First-principles data

r2SCAN+U run on CuMg14NiO16 (P4/mmm) finished: distance to the next valence band of its spin = 0.61 eV
r2SCAN+U+rVV10 run on TaVBr6 (P-31m) finished: distance to the next valence band of its spin = 0.81 eV
r2SCAN+U run on Ba3Mo2O8 (C2) finished: distance to the next valence band of its spin = 0.00 eV
r2SCAN+U run on Fr2NaCeI6 (Fm-3m) finished: distance to the next valence band of its spin = 0.54 eV, distance to the valence top of the other spin = 0.55 eV
r2SCAN meta-GGA run on Li4ZrRuO6 (C2) finished: distance to the next valence band of its spin = 0.60 eV
r2SCAN+U+rVV10 run on NiReF6 (P-1) finished: distance to the next valence band of its spin = 0.01 eV
r2SCAN+rVV10 run on Ag2Bi2US6 (C2/m) finished: distance to the next valence band of its spin = 0.00 eV
r2SCAN+U+rVV10 run on Rb3CaMn2Br9 (P-3m1) finished: distance to the next valence band of its spin = 0.00 eV
r2SCAN+U run on CsW(PO4)2 (C2/m) finished: distance to the next valence band of its spin = 1.27 eV
r2SCAN+U+rVV10 run on K3Mn2SnBr9 (P-3m1) finished: distance to the next valence band of its spin = 1.01 eV
r2SCAN+U+rVV10 run on SrFe2Cl8 (C2/c) finished: distance to the next valence band of its spin = 0.00 eV
r2SCAN+U run on Sr5Mn5O13 (P4/m) finished: distance to the next valence band of its spin = 0.11 eV